Si(100)-(2×1), with one H on each dimer atom, recoil ejection of SiH from the surface, kick 25° from the outward normal at a random open azimuth to the group SiH as a whole, which has 3 Si-Si bonds to the surface and whose Si lies 1.39 Å below the highest atom, 1.18 nm² cell at 0 K, one trajectory after a recoil of 9.44 eV | r2SCAN molecular dynamics | force pulling the SiH back (at 8.13 fs): 3.56 eV/Å | force pulling the SiH back (at 15.65 fs): 4.52 eV/Å | force pulling the SiH back (at 26.82 fs): 3.21 eV/Å | force pulling the SiH back (at 39.85 fs): 2.05 eV/Å | force pulling the SiH back (at 60.15 fs): 0.88 eV/Å | force pulling the SiH back (at 88.4 fs): 0.15 eV/Å